Calculated properties

Compound  Space group  System  Functional  Remark  Result
α-Al2O3  R-3c  Hf on Al's site next to a vacancy of O, charge -2, spin 1/2, about C1 symmetry, nucleus: Al with 3 O at 1.92 to 2.08 Å, 2.63 Å from the atom with the most spin  r²SCAN on HSE06 geometries  -  quadrupole coupling eQVzz/h of ²⁷Al -12.3 MHz; net spin on the atom (in its Voronoi cell) 0.158 electrons
wurtzite AlN  P63mc  Ge on Al's site next to interstitial H, charge +1, spin 1/2, about Cs symmetry, nucleus: Al with 4 N at 1.87 to 1.92 Å, 4.04 Å from the atom with the most spin, mean of 2 alike  HSE06 hybrid DFT  this charge is never the stable one  quadrupole coupling eQVzz/h of ²⁷Al 3.89 MHz; field-gradient asymmetry η 0.65; net spin on the atom (in its Voronoi cell) 0.008 electrons; net s spin on the atom (in its PAW sphere) 0.002 electrons; net p spin on the atom (in its PAW sphere) 0.004 electrons; net d spin on the atom (in its PAW sphere) 0.001 electrons